Computed values

Q: What does PBEsol, for the best-conducting or the mean polarisation give for Zr5In4 in P63/mcm, #193 (wavelength: 1550, thickness: 10) (remark: above a zero of ε1 at 1.08 eV that is too damped to count)?
A: The ħω_p of the lowest plasmon (most conductive polarisation or polarisation average) is 13.59 eV.

Task: estimate the r2SCAN, for the best-conducting or the mean polarisation result for Sc4IrIn3 in P4/mmm, #123 (remark: above a zero of ε1 at 1.13 eV that is too damped to count).
Answer: ħω_p of the lowest plasmon (most conductive polarisation or polarisation average) 12.68 eV

Task: estimate the PBEsol, for the best-conducting or the mean polarisation result for Nb5Rh in Cmmm (wavelength: 633, thickness: 10).
Answer: ħω_p of the lowest plasmon (most conductive polarisation or polarisation average) 11.41 eV

Task: estimate the r2SCAN, for the best-conducting or the mean polarisation result for Ti3Re2Cd in P4/mmm, #123 (remark: above a zero of ε1 at 1.01 eV that is too damped to count).
Answer: ħω_p of the lowest plasmon (most conductive polarisation or polarisation average) 14.26 eV

Q: What does r2SCAN+rVV10, for the best-conducting or the mean polarisation give for TlAg4Se3 in P4/mmm, #123 (remark: above a zero of ε1 at 0.98 eV that is too damped to count)?
A: The ħω_p of the lowest plasmon (most conductive polarisation or polarisation average) is 12.39 eV.

Q: What does r2SCAN, for the best-conducting or the mean polarisation give for La3Bi7 in Cmmm, #65?
A: The ħω_p of the lowest plasmon (most conductive polarisation or polarisation average) is 13.20 eV.

Q: What does r2SCAN, for the best-conducting or the mean polarisation give for Sc3Te4 in R3m, #160 (remark: above a zero of ε1 at 0.70 eV that is too damped to count)?
A: The ħω_p of the lowest plasmon (most conductive polarisation or polarisation average) is 16.49 eV.

Task: estimate the r2SCAN, for the best-conducting or the mean polarisation result for Ti2ON in P4/mmm, #123.
Answer: ħω_p of the lowest plasmon (most conductive polarisation or polarisation average) 3.75 eV

Q: What does r2SCAN, for the best-conducting or the mean polarisation give for Sc6Ni2Si in Immm, #71 (remark: above a zero of ε1 at 0.99 eV that is too damped to count)?
A: The ħω_p of the lowest plasmon (most conductive polarisation or polarisation average) is 14.19 eV.

Task: estimate the r2SCAN, for the best-conducting or the mean polarisation result for ErMn2B6 in Immm, #71 (wavelength: 633, thickness: 10) (remark: above a zero of ε1 at 0.39 eV that is too damped to count).
Answer: ħω_p of the lowest plasmon (most conductive polarisation or polarisation average) 21.28 eV

Task: estimate the r2SCAN+rVV10, for the best-conducting or the mean polarisation result for YTaGe in P4/nmm (wavelength: 800, thickness: 10) (remark: above a zero of ε1 at 0.98 eV that is too damped to count).
Answer: ħω_p of the lowest plasmon (most conductive polarisation or polarisation average) 16.92 eV

Q: What does r2SCAN+rVV10, for the best-conducting or the mean polarisation give for Rh3P2 in P-4m2, #115 (remark: above a zero of ε1 at 1.02 eV that is too damped to count)?
A: The ħω_p of the lowest plasmon (most conductive polarisation or polarisation average) is 21.45 eV.